{"compound": "β-quartz SiO2", "system": "+2.4% uniaxial strain along [1-100]", "method": "PET-OMat-S (machine-learned potential)", "strain energy Es [meV atom⁻¹]": 3.242, "axial stress under uniaxial loading (tensile positive) [GPa]": 3.138}
{"compound": "monoclinic ordered W0.5Mo0.5Si2", "space_group": "P2, #3", "system": "+4.5% uniaxial strain along [100]", "method": "PET-OMat-S+D3(BJ) (machine-learned potential)", "strain energy Es [meV atom⁻¹]": 26.83, "axial stress under uniaxial loading (tensile positive) [GPa]": 13.70}
{"compound": "ZrS2", "system": "sheet, +4% uniaxial strain along a shortest lattice vector, other dimensions held", "method": "PET-MAD-S 1.6+D3(BJ) (machine-learned potential)", "strain energy Es [meV atom⁻¹]": 14.32, "2D uniaxial stress σ (positive in tension) [N/m]": 2.859}
{"compound": "orthorhombic ordered Sn0.5Ge0.5", "space_group": "Pmna, #53", "system": "-0.5% biaxial strain in the (001) plane", "method": "GFN1-xTB (tight binding)", "strain energy Es [meV atom⁻¹]": 0.244, "mean biaxial stress (tension positive) [GPa]": -0.364}
{"compound": "HfVN2", "space_group": "P4/mmm", "system": "-1.2% uniaxial strain along [100]", "method": "MACE-MPA-0 (machine-learned potential)", "remark": "not the ground state", "strain energy Es [meV atom⁻¹]": 1.475, "axial stress under uniaxial loading (tensile positive) [GPa]": -3.765}
{"compound": "orthorhombic ordered Mg0.5Zn0.5O", "space_group": "Pmn2_1, #31", "system": "+1% uniaxial strain along [010]", "method": "DFT-PBE", "strain energy Es [meV atom⁻¹]": 0.244, "axial stress under uniaxial loading (tensile positive) [GPa]": 0.698}
{"compound": "tetragonal Cu15Al4", "space_group": "P4/mmm, #123", "system": "+4.5% biaxial strain in the (001) plane, other dimensions held", "method": "PET-OMat-S (machine-learned potential)", "strain energy Es [meV atom⁻¹]": 36.91, "mean biaxial stress (tension positive) [GPa]": 9.299}
{"compound": "cubic HfNiSi", "space_group": "F-43m, #216", "system": "+2.25% uniaxial strain along [001], other dimensions held", "method": "optB86b-vdW", "strain energy Es [meV atom⁻¹]": 6.513, "axial stress under uniaxial loading (tensile positive) [GPa]": 5.788}
{"compound": "rhombohedral PbSb2Te4", "space_group": "R-3m, #166", "system": "+4.5% biaxial strain in the (0001) plane, other dimensions held", "method": "r2SCAN+rVV10", "strain energy Es [meV atom⁻¹]": 35.37, "mean biaxial stress (tension positive) [GPa]": 3.417}
{"compound": "TaWMo2Se8", "space_group": "Cm", "system": "+2.25% uniaxial strain along [010]", "method": "DFT (LDA)", "strain energy Es [meV atom⁻¹]": 5.276, "axial stress under uniaxial loading (tensile positive) [GPa]": 3.652}
{"compound": "monoclinic ordered Cd0.5Zn0.5ClBr", "space_group": "Cm, #8", "system": "+2% biaxial strain in the (100) plane", "method": "PBE+D3(BJ)", "strain energy Es [meV atom⁻¹]": 4.154, "mean biaxial stress (tension positive) [GPa]": 1.424}
{"compound": "spinel Mg2GeO4", "system": "+2% biaxial strain in the (110) plane", "method": "rigid-ion Morse (force field)", "strain energy Es [meV atom⁻¹]": 8.080, "mean biaxial stress (tension positive) [GPa]": 6.080}